Relaxed structures from a DFT study of P on C's site next to Sc on Si's site in SiC (P63mc); 4H polytype

They can include metastable forms, forms that only their symmetry keeps from distorting, and reference structures, such as a clean host or a free molecule. Many lattices were held, and may come from another functional. Learned potentials proposed many of the starting structures, and made any amorphous part.

A supercell with the defect (47 C, 1 P, 1 Sc and 47 Si atoms), relaxed in r2SCAN:
96
Lattice="9.2337 5.3311 0 -9.2337 5.3311 0 0 5.3311 10.0772" pbc="T T T"
Si 4.618 2.666 -0.001
Si 1.538 7.998 -0.001
P -1.536 2.667 1.755
C 1.596 2.667 1.882
C -6.153 5.329 1.884
C 3.077 5.329 1.884
C 6.13 5.28 1.89
C -3.106 5.382 1.89
C 0.03 5.383 1.89
C -4.614 7.995 1.894
C -1.538 8 1.892
C 1.538 7.996 1.894
C 4.561 7.998 1.882
C 0.027 10.611 1.89
Si -4.621 4.443 2.518
Si 1.547 4.443 2.518
Si 4.597 4.417 2.52
Si -6.124 7.1 2.516
Si -3.084 7.141 2.53
Si 0.009 7.141 2.531
Si 3.05 7.1 2.516
Si 1.562 9.748 2.52
Si -1.537 9.766 2.532
Si 0.177 1.679 2.564
Si -1.537 4.644 2.568
Si 5.983 7.01 2.563
C 1.545 4.438 4.407
C -1.537 4.473 4.433
C -6.152 7.099 4.406
C -3.073 7.117 4.435
C -0.001 7.118 4.434
C 3.078 7.099 4.406
C 6.132 7.1 4.425
C -4.621 9.768 4.413
C -1.537 9.772 4.435
C 1.547 9.768 4.413
C 4.615 9.768 4.407
C 0.029 12.43 4.426
Si -3.094 5.334 5.039
Si 0.019 5.335 5.039
Si 3.079 5.329 5.04
Si -7.679 7.998 5.046
Si -4.628 7.994 5.032
Si 1.553 7.993 5.032
Si 4.604 7.997 5.045
Si 7.697 8 5.01
Si -3.086 10.663 5.04
Si 0.011 10.663 5.04
Si 3.08 10.66 5.04
Si -1.537 8 5.089
C 0.029 5.31 6.903
C -4.65 7.989 6.902
C 1.574 7.988 6.901
C 4.613 7.998 6.92
C 6.128 10.64 6.903
C -6.155 10.662 6.926
C -3.087 10.693 6.904
C 0.011 10.693 6.904
C 3.078 10.663 6.926
C -1.538 13.329 6.906
C 1.544 13.33 6.92
C -1.538 7.997 7.032
Si -1.539 6.09 7.528
Si -3.192 8.951 7.532
Si 0.116 8.951 7.532
Si -1.539 11.555 7.549
Si 1.542 6.221 7.556
Si -6.173 8.891 7.566
Si 3.095 8.891 7.565
Si 6.149 8.868 7.557
Si -4.63 11.567 7.563
Si 1.551 11.568 7.563
Si 4.614 11.552 7.557
Si 0.006 14.2 7.557
C -1.539 5.922 9.361
C 1.527 6.228 9.45
Sc -1.539 7.997 9.404
C 6.139 8.837 9.45
C -3.335 9.036 9.365
C 0.259 9.037 9.364
C -1.538 11.544 9.446
C 4.628 11.557 9.449
C 0.016 14.17 9.45
C -6.204 8.897 9.454
C 3.127 8.896 9.454
C -4.65 11.59 9.453
C 1.574 11.593 9.453
Si -4.664 8.018 10.059
Si 1.588 8.018 10.059
Si 6.15 10.609 10.059
Si -6.163 10.667 10.066
Si -3.118 10.697 10.06
Si 0.042 10.699 10.06
Si 3.088 10.667 10.065
Si -1.538 13.32 10.067
Si 0.007 15.941 10.06

A supercell with the defect (47 C, 1 P, 1 Sc and 47 Si atoms), relaxed in HSE06:
96
Lattice="9.2337 5.3311 0 -9.2337 5.3311 0 0 5.3311 10.0772" pbc="T T T"
Si 4.618 2.666 -0.001
Si 1.538 7.998 -0.001
P -1.536 2.667 1.754
C 1.597 2.667 1.883
C -6.153 5.329 1.884
C 3.077 5.329 1.884
C 6.13 5.279 1.89
C -3.106 5.382 1.891
C 0.03 5.384 1.891
C -4.614 7.995 1.894
C -1.538 8 1.892
C 1.538 7.996 1.894
C 4.561 7.998 1.882
C 0.027 10.611 1.89
Si -4.621 4.443 2.518
Si 1.547 4.443 2.518
Si 4.596 4.417 2.52
Si -6.124 7.099 2.516
Si -3.084 7.142 2.531
Si 0.009 7.142 2.531
Si 3.049 7.099 2.516
Si 1.563 9.748 2.52
Si -1.537 9.766 2.532
Si 0.179 1.678 2.565
Si -1.537 4.646 2.569
Si 5.982 7.009 2.564
C 1.545 4.437 4.407
C -1.537 4.473 4.434
C -6.152 7.099 4.406
C -3.072 7.117 4.435
C -0.001 7.118 4.435
C 3.079 7.098 4.405
C 6.132 7.1 4.426
C -4.621 9.768 4.413
C -1.537 9.772 4.436
C 1.547 9.768 4.413
C 4.615 9.768 4.407
C 0.029 12.43 4.426
Si -3.095 5.334 5.038
Si 0.02 5.334 5.038
Si 3.079 5.329 5.04
Si -7.678 7.998 5.046
Si -4.628 7.993 5.031
Si 1.553 7.993 5.031
Si 4.604 7.997 5.045
Si 7.697 8 5.009
Si -3.086 10.663 5.039
Si 0.011 10.663 5.039
Si 3.08 10.66 5.04
Si -1.537 8 5.09
C 0.029 5.31 6.903
C -4.651 7.988 6.901
C 1.574 7.988 6.9
C 4.613 7.998 6.92
C 6.127 10.64 6.903
C -6.155 10.662 6.927
C -3.087 10.693 6.904
C 0.01 10.693 6.903
C 3.078 10.662 6.926
C -1.538 13.329 6.906
C 1.544 13.33 6.921
C -1.538 7.997 7.034
Si -1.539 6.089 7.527
Si -3.193 8.951 7.531
Si 0.116 8.951 7.531
Si -1.539 11.556 7.549
Si 1.542 6.221 7.557
Si -6.173 8.891 7.566
Si 3.094 8.891 7.566
Si 6.149 8.869 7.557
Si -4.629 11.566 7.563
Si 1.551 11.567 7.563
Si 4.613 11.552 7.557
Si 0.006 14.2 7.557
C -1.539 5.922 9.36
Sc -1.539 7.997 9.401
C 6.139 8.837 9.45
C -3.335 9.036 9.364
C 0.259 9.037 9.362
C -1.538 11.544 9.446
C 4.628 11.557 9.45
C 1.528 6.228 9.45
C -6.205 8.897 9.454
C 3.127 8.896 9.454
C -4.65 11.59 9.453
C 1.574 11.593 9.453
C 0.016 14.17 9.45
Si -4.665 8.018 10.059
Si 1.589 8.018 10.059
Si 6.149 10.608 10.06
Si -6.162 10.667 10.066
Si -3.118 10.698 10.06
Si 0.043 10.7 10.06
Si 3.087 10.667 10.065
Si -1.538 13.321 10.067
Si 0.008 15.94 10.06

A supercell with the defect (47 C, 1 P, 1 Sc and 47 Si atoms), relaxed in PBEsol:
96
Lattice="9.2337 5.3311 0 -9.2337 5.3311 0 0 5.3311 10.0772" pbc="T T T"
Si -4.616 7.997 0.001
Si 1.538 7.998 0.002
P -1.535 2.667 1.716
C 1.596 2.668 1.883
C -6.153 5.329 1.885
C 3.077 5.328 1.884
C 6.131 5.279 1.891
C -3.107 5.382 1.891
C 0.031 5.384 1.891
C -4.614 7.995 1.895
C -1.538 8 1.892
C 1.538 7.996 1.895
C 4.562 7.999 1.882
C 0.026 10.611 1.891
Si -4.621 4.442 2.517
Si 1.546 4.443 2.517
Si 4.596 4.418 2.521
Si -6.124 7.099 2.517
Si -3.082 7.142 2.533
Si 0.007 7.142 2.533
Si 3.05 7.099 2.517
Si 1.563 9.749 2.522
Si -1.537 9.766 2.533
Si 0.173 1.681 2.563
Si -1.536 4.639 2.567
Si 5.987 7.012 2.562
C 1.546 4.437 4.406
C -1.537 4.471 4.433
C -6.153 7.098 4.406
C -3.072 7.117 4.436
C -0.002 7.118 4.435
C 3.08 7.098 4.405
C 6.135 7.102 4.425
C -4.62 9.769 4.414
C -1.537 9.771 4.436
C 1.547 9.769 4.414
C 4.614 9.768 4.406
C 0.026 12.432 4.425
Si -3.095 5.333 5.037
Si 0.02 5.334 5.037
Si 3.079 5.329 5.041
Si -7.679 7.998 5.046
Si -4.628 7.993 5.031
Si 1.554 7.993 5.03
Si 4.604 7.998 5.046
Si 7.697 8 5.009
Si -3.085 10.664 5.038
Si 0.01 10.664 5.038
Si 3.08 10.66 5.041
Si -1.537 8 5.091
C 0.031 5.31 6.903
C -4.652 7.987 6.902
C 1.575 7.986 6.901
C 4.613 7.998 6.921
C 6.126 10.64 6.903
C -6.154 10.662 6.928
C -3.086 10.695 6.904
C 0.009 10.695 6.903
C 3.077 10.662 6.928
C -1.539 13.33 6.906
C 1.543 13.33 6.922
C -1.539 7.997 7.034
Si -1.54 6.088 7.525
Si -3.194 8.952 7.529
Si 0.117 8.952 7.529
Si 1.542 6.221 7.558
Si -6.173 8.891 7.568
Si 3.093 8.891 7.568
Si 6.149 8.869 7.559
Si -4.629 11.566 7.565
Si -1.539 11.557 7.551
Si 1.55 11.567 7.565
Si 4.613 11.552 7.559
Si 0.005 14.201 7.559
C -1.539 5.925 9.364
Sc -1.539 7.996 9.366
C -3.33 9.034 9.369
C 0.255 9.036 9.367
C -1.538 11.546 9.448
C 1.528 6.227 9.452
C 6.139 8.838 9.451
C -6.203 8.897 9.456
C 3.125 8.895 9.455
C -4.649 11.588 9.454
C 1.573 11.592 9.454
C 4.627 11.556 9.451
C 0.016 14.172 9.451
Si 1.587 8.014 10.062
Si 6.147 10.61 10.063
Si -6.161 10.666 10.067
Si -3.114 10.699 10.064
Si 0.039 10.701 10.064
Si 3.085 10.666 10.066
Si -1.538 13.323 10.069
Si 4.571 13.345 10.062
Si 0.01 15.943 10.064

A supercell with the defect (47 C, 1 P, 1 Sc and 47 Si atoms), relaxed in RPBE:
96
Lattice="9.2337 5.3311 0 -9.2337 5.3311 0 0 5.3311 10.0772" pbc="T T T"
Si 4.618 2.666 0.001
Si 1.538 7.998 0.001
P -1.535 2.667 1.737
C 1.596 2.668 1.882
C -6.153 5.329 1.884
C 3.077 5.328 1.883
C 6.132 5.279 1.89
C -3.107 5.382 1.891
C 0.031 5.383 1.89
C -4.614 7.995 1.895
C -1.538 8 1.892
C 1.538 7.995 1.895
C 4.561 7.999 1.881
C 0.026 10.61 1.89
Si -4.621 4.443 2.517
Si 1.546 4.443 2.517
Si 4.596 4.418 2.521
Si -6.124 7.099 2.517
Si -3.083 7.142 2.533
Si 0.007 7.142 2.533
Si 3.05 7.099 2.517
Si 1.563 9.749 2.522
Si -1.537 9.766 2.532
Si 0.177 1.679 2.565
Si -1.537 4.643 2.569
Si 5.984 7.01 2.563
C 1.546 4.437 4.406
C -1.537 4.472 4.434
C -6.153 7.098 4.406
C -3.072 7.118 4.435
C -0.002 7.118 4.435
C 3.08 7.098 4.405
C 6.134 7.102 4.425
C -4.62 9.769 4.414
C -1.537 9.772 4.435
C 1.547 9.769 4.414
C 4.614 9.768 4.406
C 0.027 12.432 4.426
Si -3.095 5.334 5.037
Si 0.02 5.334 5.037
Si 3.079 5.329 5.041
Si -7.679 7.998 5.046
Si -4.628 7.993 5.031
Si 1.553 7.993 5.03
Si 4.604 7.998 5.046
Si 7.697 8 5.008
Si -3.085 10.664 5.038
Si 0.01 10.663 5.038
Si 3.08 10.66 5.041
Si -1.537 8 5.091
C 0.031 5.31 6.903
C -4.651 7.986 6.901
C 1.575 7.986 6.9
C 4.613 7.998 6.921
C 6.125 10.64 6.902
C -6.154 10.662 6.927
C -3.085 10.695 6.904
C 0.009 10.695 6.903
C 3.077 10.662 6.927
C -1.539 13.33 6.906
C 1.543 13.33 6.922
C -1.538 7.997 7.03
Si -1.539 6.09 7.524
Si -3.192 8.951 7.529
Si 0.115 8.951 7.528
Si 1.543 6.221 7.558
Si -6.172 8.891 7.567
Si 3.093 8.891 7.567
Si 6.149 8.869 7.558
Si -4.629 11.566 7.564
Si -1.539 11.557 7.55
Si 1.55 11.567 7.565
Si 4.613 11.552 7.558
Si 0.005 14.201 7.559
C -1.539 5.921 9.363
Sc -1.539 7.996 9.388
C -3.335 9.036 9.367
C 0.259 9.037 9.365
C -1.538 11.545 9.447
C 1.527 6.228 9.451
C 6.14 8.836 9.45
C -6.204 8.897 9.455
C 3.127 8.896 9.454
C -4.65 11.589 9.453
C 1.574 11.593 9.453
C 4.628 11.557 9.45
C 0.016 14.17 9.45
Si -4.664 8.015 10.061
Si 1.589 8.015 10.061
Si 6.147 10.609 10.062
Si -6.162 10.667 10.066
Si -3.116 10.699 10.063
Si 0.041 10.701 10.062
Si 3.086 10.667 10.065
Si -1.538 13.322 10.068
Si 0.01 15.941 10.062
